Calculated properties

Hf2Zr2C3N (R-3m) by PET-OMat-S (machine-learned potential) -> elastic constant C44 170.7 GPa, Poisson's ratio (Hill average) 0.209, longitudinal speed of sound in a polycrystal 6.826 km/s, transverse speed of sound in a polycrystal 4.139 km/s, elastic Debye temperature 585.0 K
WAlBi (#107) by PET-MAD-S 1.6 (machine-learned potential) -> elastic constant C44 90.45 GPa, Poisson's ratio (Hill average) 0.225, longitudinal speed of sound in a polycrystal 4.280 km/s, transverse speed of sound in a polycrystal 2.549 km/s, elastic Debye temperature 316.6 K
CrHf2CN2 (P3m1) by DFT (PBEsol) -> elastic constant C44 182.1 GPa, largest spin moment on one atom 1.779 μB, Poisson's ratio (Hill average) 0.223, longitudinal speed of sound in a polycrystal 6.424 km/s, transverse speed of sound in a polycrystal 3.836 km/s, elastic Debye temperature 574.0 K
HfZrTiSiO8 (#119) by MACE-MPA-0 (machine-learned potential) -> elastic constant C44 46.92 GPa, highest zone-centre vibration of the computed cell 909.1 cm⁻¹, energy of mixing from Hf2TiSiO8 and Zr2TiSiO8 in the I-4m2 structure 3.065 meV/atom, Poisson's ratio (Hill average) 0.345, longitudinal speed of sound in a polycrystal 7.257 km/s, transverse speed of sound in a polycrystal 3.532 km/s